{"compound": "W-for-Sc substitution at the CSL interface of Al₃Sc(111) and WC-type TaN(0001) (N-terminated)", "system": "optimal segregation site, A = 0.87 nm² per solute, coincidence lattice of 1:4 surface meshes, azimuthal rotation 0°, TaN strained by -1.6% and -1.6%", "method": "r2SCAN meta-GGA", "remark": "an idealized interface, with no sites tried inside the TaN", "smallest W-Al spacing around the W solute [angstrom]": 2.77, "Bader partial charge of the W impurity atom [e]": -2.69, "Voronoi volume V_V of solute W [Å^3]": 16.2}